First-principles data

T-phase (P42/nmc) HfO2 (001) film with 6 layers of metal ions and vacuum on both sides, top and bottom surfaces each with 1 × (3 O removed, 2 N put in their place) per 25 Å² in-plane cell, indices in the 3.6 × 3.6 × 5.2 Å basis by r²SCAN+rVV10 (remark: not checked against measurements; the film left that phase as it relaxed, and what it became depends on the search) => mean effective coordination number CN_eff for cation plane 1 from the top surface and its counterpart from the bottom surface 4.9, mean effective coordination number CN_eff for cation plane 2 from the top surface and its counterpart from the bottom surface 6.1, mean effective coordination number CN_eff for cation plane 3 from the top surface and its counterpart from the bottom surface 6.9